{"formula": "K2AgO(NO3)", "sg": "Pca2_1, #29", "xc": "r2SCAN meta-GGA", "atomic volume [Å^3/atom]": 16.9}
{"formula": "Mg3Sb2As4", "sg": "C2/m", "xc": "r²SCAN+rVV10", "atomic volume [Å^3/atom]": 25.5}
{"formula": "PaIr3B2", "sg": "P4/mmm, #123", "xc": "r2SCAN meta-GGA", "atomic volume [Å^3/atom]": 15.1}
{"formula": "HfW2O6", "sg": "Pnnm, #58", "xc": "r2SCAN meta-GGA", "atomic volume [Å^3/atom]": 11.3}